Ca2ZnN2 (#139), temp. 300 K by r²SCAN → frequency below which heat is carried in 100 nm grains (50%) 130 cm-1, frequency below which heat is carried in 100 nm grains (90%) 280 cm-1
Mn2VO5 (#15), temp. 300 K by r2SCAN+U → frequency below which heat is carried in 100 nm grains (50%) 103 cm-1, frequency below which heat is carried in 100 nm grains (90%) 327 cm-1
BiGeTe3 (#162), temp. 600 K by r2SCAN+rVV10 → frequency below which heat is carried in 100 nm grains (50%) 29 cm-1, frequency below which heat is carried in 100 nm grains (90%) 59 cm-1
TaNiGa (#216), temp. 300 K by r²SCAN → frequency below which heat is carried in 100 nm grains (50%) 97 cm-1, frequency below which heat is carried in 100 nm grains (90%) 186 cm-1